HfMoO4 [Cmmm], (100) surface, 6.7 Å film by r2SCAN meta-GGA → surface energy 1.0 J/m^2
Co$_{7}$Rh$_{2}$NbTa$_{2}$ [P4mm, #99], neutral antisite Ta on the Nb sublattice, 48-atom supercell by TM → density of electronic states g(E) within roughly 0.4 eV on either side of the Fermi level 0.850 states/eV per atom
Au$_{2}$ThSi$_{2}$ [I4/mmm, #139] by HSE06 hybrid DFT (remark: doubtful: it includes the strain energy of another functional's geometry) → formation energy from the elements -0.6 eV per atom
Ba$_{2}$Se$_{3}$ [P$\bar{1}$, #2], (0 1 0) facet, 14.7 Å thin film by HSE06 hybrid DFT → ionization energy 4.0 eV
Cd5HgTe6 [P31m] by Stillinger-Weber (force field) → polycrystalline transverse sound velocity 1.744 km s⁻¹, θ$_{D}$ from the mean sound velocity 179.3 K
Hf2Au8Zn [C2/m], neutral Au-on-Hf antisite, 33-atom cell, from the pure elements by DFT-LDA (remark: doubtful: it includes the strain energy of another functional's geometry) → defect formation energy 2.4 eV
NbTa$_{4}$C$_{4}$ [I4/m, #87], (0 0 1) facet, 6.7 Å thin film by PET-OMat-S (machine-learned potential) → surface energy 1.7 J/m^2
SnSi5N8 [Pm] by HSE06 hybrid DFT → hole effective mass (harmonic mean over directions) 1.136 m0, enthalpy of mixing ΔH$_{mix}$ from the P63/m end members Si$_{3}$N$_{4}$ and Sn$_{3}$N$_{4}$ 98.73 meV per atom
Co2Si-type SnPd$_{2}$, Mg-for-Sn substitution, 1 of 8 replaced by rev-vdW-DF2 (remark: doubtful: it includes the strain energy of another functional's geometry) → substitution energy E$_{sub}$ -0.7 eV
WMo3Ru12 [P-6m2], neutral W-on-Ru antisite (next to 2 Mo, 8 Ru and 2 W), 48-atom cell by HSE06 hybrid DFT → density of electronic states g(E) within roughly 0.4 eV on either side of the Fermi level 0.761 states/eV per atom
Al$_{2}$CuNi$_{2}$Ti [Amm2, #38], (0 1 0) facet, 4.2 Å thin film by r2SCAN+rVV10 → density of electronic states g(E) within roughly 0.2 eV on either side of the Fermi level 0.717 states/eV per atom
Ga$_{2}$CuPt$_{4}$La [R$\bar{3}$m, #166] by SG4 → density of electronic states g(E) within roughly 0.4 eV on either side of the Fermi level 0.428 states/eV per atom
Ni$_{2}$CoRb$_{2}$S$_{4}$ [Fmmm, #69], neutral Co vacancy, 36-atom supercell by r2SCANh (remark: doubtful) → computed maximum gap around the Fermi energy 0.811 eV
PtNiPdSi$_{2}$ [Pmc2$_{1}$, #26] by GGA-PBEsol → atomic volume 13 Å^3/atom
Cd$_{3}$STe$_{2}$ [P3m1, #156], (11$\bar{2}$0) facet, 6.6 Å thin film by GGA-PBEsol → surface energy 0.3 J/m^2
GeSb2Se4 [R3m], sheet, 1 layer by r2SCAN+rVV10 → energy of cleavage 0.3 J/m^2
Ba$_{3}$O [Cmme, #67] by SevenNet-0 (machine-learned potential) (remark: doubtful: it relaxed to a cell whose proportions differ from the given one's by over 8%; without LO-TO splitting) → maximum zone-center phonon frequency (no LO-TO splitting) 381 cm⁻¹
WTe$_{2}$ [P$\bar{6}$m2, #187], two-dimensional crystal, thickness 1 layer by LDA+SOC → EA 4.0 eV
Sn$_{2}$GaNiO$_{6}$ [R3, #146] by vdW-DF2 → net magnetic moment μ 0.2 Bohr magnetons per atom
CrBO4 [I-4], (100) surface, 4.6 Å film by GGA-PBEsol → ionization energy 6.5 eV
Zr2MnZn [P4/mmm], neutral Mn vacancy, 32-atom cell by BLYP → density of electronic states g(E) within roughly 0.4 eV on either side of the Fermi level 0.869 states/eV per atom
Hf5Ge3 [P63/mcm], Be substituting for Ge, 1 in 12 by PET-OMat-S (machine-learned potential) → substitution energy E$_{sub}$ 1.5 eV
VHfS$_{2}$Te$_{2}$ [P2/m, #10], two-dimensional crystal, 2L by r2SCAN meta-GGA → density of electronic states g(E) within roughly 0.2 eV on either side of the Fermi level 0.420 states/eV per atom, degree of spin polarisation around E$_{F}$ 65.25 %, max. atomic spin moment m$_{s}$ 1.500 Bohr magnetons
CuC$_{4}$N$_{2}$H$_{4}$Cl$_{2}$, Zn-for-Cu substitution in a sheet, 1 of 4 replaced by HSE06 hybrid DFT (remark: doubtful: two programs disagree under PBEsol) → total magnetic moment per cell 3 Bohr magnetons, max. atomic spin moment m$_{s}$ 0.698 Bohr magnetons